formula, space group, system, theory, remark, result
ordered Hf0.5Zr0.5O2, Pc, "V_O-Ga_Hf pair, 2Hf+1Zr-coordinated O site (mean 2.11 Å), net spin polarization 0 μB in the +1 charge state and 1 μB in the 0 charge state, +1 state taken in its metastable configuration", HISS + one-dimensional multiphonon theory with HSE06 coupling, "one charge is never the lowest (negative U); near or past the s-wave limit, so it only shows fast capture; such values missed their lab check badly, and real capture can be far faster", electron capture cross section by direct multiphonon emission at room temperature for the defect in charge state +1 1e-14 cm²
argutite (germanium dioxide), -, "Tc_Ge center, overall spin moment 3 μB when the defect charge is 0, 2 μB when it is -1", HSE06 + one-dimensional multiphonon theory, "depends on where the coupling is taken; such values missed their lab check badly, and real capture can be far faster", "electron capture cross section by direct multiphonon emission at room temperature for the defect in charge state 0 5.2e-18 cm²; electron capture cross section by direct multiphonon emission at 150 K for the defect in charge state 0 6.4e-18 cm²; electron capture cross section by direct multiphonon emission at 450 K for the defect in charge state 0 5.2e-18 cm²; electron capture coefficient Cn at room temperature by direct multiphonon capture, initial charge state 0 1.2e-10 cm³/s; Eσ for electron capture near 300 K, initial charge state q = 0 0.00 eV"
cubic indium oxide, -, "C_O center, overall spin moment 1 μB when the defect charge is +3, 0 μB when it is +2", HSE06 + one-dimensional multiphonon theory, "it has rearranged away from the named sites; a lower state was found; one charge is never the lowest (negative U); from an extrapolated curve; near or past the s-wave limit, so it only shows fast capture; such values missed their lab check badly, and real capture can be far faster", "electron capture cross section by direct multiphonon emission at room temperature for the defect in charge state +3 8.6e-12 cm²; electron capture cross section by direct multiphonon emission at 150 K for the defect in charge state +3 1.7e-11 cm²; electron capture cross section by direct multiphonon emission at 450 K for the defect in charge state +3 5.5e-12 cm²; electron capture coefficient Cn at room temperature by direct multiphonon capture, initial charge state +3 0.00021 cm³/s; Eσ for electron capture near 300 K, initial charge state q = +3 -0.03 eV"
AlN (aluminum nitride), -, "V_Al-Mg_Al pair, overall spin moment 3 μB when the defect charge is -1, 2 μB when it is -2", HSE06 + one-dimensional multiphonon theory, "the spin is unsure; the pair isn't bound at some charges; from an extrapolated curve; other routes probably dominate; such values missed their lab check badly, and real capture can be far faster", "σp(T = 300 K) for direct multiphonon capture of a hole at a defect of charge -2 2.6e-22 cm²; σp(T = 150 K) for direct multiphonon capture of a hole at a defect of charge -2 2.7e-22 cm²; σp(T = 450 K) for direct multiphonon capture of a hole at a defect of charge -2 5.4e-22 cm²; direct multiphonon rate coefficient for hole capture at room temperature into the defect with initial charge q = -2 2.4e-15 cm³/s; Ea(σp) near 300 K, q = -2 before capture 0.03 eV"
beta-Si3N4, P63/m, "P on Si's site next to P on Si's site, net spin 1 μB at charge +1 and 0 μB at charge 0, in a metastable form at charge +1", DD-r²SCAN + one-dimensional multiphonon theory with HSE06 coupling, "it has rearranged away from the named sites; one charge is never the lowest (negative U); from an extrapolated curve; other routes probably dominate; depends on where the coupling is taken; such values missed their lab check badly, and real capture can be far faster", electron capture cross section by direct multiphonon emission at room temperature for the defect in charge state +1 5.5e-24 cm²
hexagonal lanthanum oxide, P-3m1, "Hf_La center, spin magnetic moments of 1 and 0 μB in charge states 0 and -1, respectively, metastable in charge state 0", DD-r²SCAN + one-dimensional multiphonon theory with HSE06 coupling, "one charge is never the lowest (negative U); near or past the s-wave limit, so it only shows fast capture; such values missed their lab check badly, and real capture can be far faster", electron capture cross section by direct multiphonon emission at room temperature for the defect in charge state 0 4.5e-14 cm²
alpha-quartz silica, -, "Ag_Si center, spin magnetic moments of 1 and 0 μB in charge states -2 and -3, respectively, metastable in charge state -2", r²SCAN + one-dimensional multiphonon theory with HSE06 coupling, "an unsure charge correction; one vibration describes it poorly; the repulsion is overstated; such values missed their lab check badly, and real capture can be far faster", electron capture cross section by direct multiphonon emission at room temperature for the defect in charge state -2 5e-23 cm²
GaN (gallium nitride), -, "V_N-Al_Ga pair, overall spin moment 1 μB when the defect charge is +2, 0 μB when it is +1", DD-r²SCAN + one-dimensional multiphonon theory with HSE06 coupling, "one charge is never the lowest (negative U); the pair isn't bound at some charges; from an extrapolated curve; other routes probably dominate; such values missed their lab check badly, and real capture can be far faster", electron capture cross section by direct multiphonon emission at room temperature for the defect in charge state +2 5.8e-23 cm²
4H-silicon carbide, P6_3mc, "H_i-Ge_Si pair, at a cubic (k) Si lattice site, total spin moment 1 μB in the 0 charge state and 0 μB in the -1 charge state", DD-r²SCAN + one-dimensional multiphonon theory with HSE06 coupling, "one charge is never the lowest (negative U); the pair isn't bound at some charges; from an extrapolated curve; other routes probably dominate; such values missed their lab check badly, and real capture can be far faster", σp(T = 300 K) for direct multiphonon capture of a hole at a defect of charge -1 4.4e-18 cm²
InGaZnO4 (IGZO), P2/m, "O_i-Al_Ga pair, cation-ordered structure, total magnetic moment 1 μB for q = +1 and 0 μB for q = 0", HSE06 + one-dimensional multiphonon theory, "from an extrapolated curve; such values missed their lab check badly, and real capture can be far faster", "σp(T = 300 K) for direct multiphonon capture of a hole at a defect of charge 0 1.6e-16 cm²; σp(T = 150 K) for direct multiphonon capture of a hole at a defect of charge 0 1.4e-16 cm²; σp(T = 450 K) for direct multiphonon capture of a hole at a defect of charge 0 1.8e-16 cm²; direct multiphonon rate coefficient for hole capture at room temperature into the defect with initial charge q = 0 1.3e-09 cm³/s; Ea(σp) near 300 K, q = 0 before capture 0.01 eV"
ZnO (zinc oxide), -, "As_Zn center, overall spin moment 1 μB when the defect charge is +2, 0 μB when it is +1", r²SCAN + one-dimensional multiphonon theory with HSE06 coupling, "one charge is never the lowest (negative U); one vibration describes it poorly; from an extrapolated curve; near or past the s-wave limit, so it only shows fast capture; such values missed their lab check badly, and real capture can be far faster", electron capture cross section by direct multiphonon emission at room temperature for the defect in charge state +2 1.2e-11 cm²
tetragonal strontium titanate, I4/mcm, "W_Ti center, overall spin moment 0 μB when the defect charge is +2, 1 μB when it is +1", HISS + one-dimensional multiphonon theory with HSE06 coupling, "depends on the cell's size; may include a distortion of the host itself; other routes probably dominate; such values missed their lab check badly, and real capture can be far faster", electron capture cross section by direct multiphonon emission at room temperature for the defect in charge state +2 4.1e-15 cm²
monoclinic hafnium oxide, -, "H_i-Si_Hf pair, overall spin moment 0 μB when the defect charge is +1, 1 μB when it is 0", r²SCAN + one-dimensional multiphonon theory with HSE06 coupling, "one charge is never the lowest (negative U); one vibration describes it poorly; from an extrapolated curve; other routes probably dominate; such values missed their lab check badly, and real capture can be far faster", electron capture cross section by direct multiphonon emission at room temperature for the defect in charge state +1 1.9e-18 cm²
ZnTe (zinc telluride), -, "Fe_Zn center, overall spin moment 4 μB when the defect charge is 0, 3 μB when it is -1", HISS + one-dimensional multiphonon theory with HSE06 coupling, "other routes probably dominate; depends on where the coupling is taken; such values missed their lab check badly, and real capture can be far faster", electron capture cross section by direct multiphonon emission at room temperature for the defect in charge state 0 1.2e-24 cm²
Si (silicon), -, "Co_i-Zn_Si pair, overall spin moment 0 μB when the defect charge is +1, 1 μB when it is 0", HISS + one-dimensional multiphonon theory with HSE06 coupling, "may be a broken-symmetry spin state; the spin is unsure; from an extrapolated curve; such values missed their lab check badly, and real capture can be far faster", σp(T = 300 K) for direct multiphonon capture of a hole at a defect of charge 0 3.3e-14 cm²
zinc-blende GaAs, F-43m, "Rh on Ga's site, net spin 2 μB at charge 0 and 3 μB at charge -1", HISS + one-dimensional multiphonon theory with HSE06 coupling, "the spin is unsure; the carrier changes its orbital on the way; from an extrapolated curve; other routes probably dominate; such values missed their lab check badly, and real capture can be far faster", σp(T = 300 K) for direct multiphonon capture of a hole at a defect of charge -1 6.7e-18 cm²